With PBEsol+DMFT, we obtain for the (10-10) surface of CsVI3 (space group P63/mmc) (13.8 Å film) (remark: not the ground state) a maximum dynamically screened moment of a d shell in the paramagnetic state of 3.003 μB and a largest instantaneous d-electron local moment of 3.089 μB.
With r²SCAN, we obtain for the (010) surface of Li5ReN4 (space group Pmmn) (13.4 Å film) (remark: doubtful: it includes the strain energy of another functional's geometry) an E_surf of 1.04 J/m².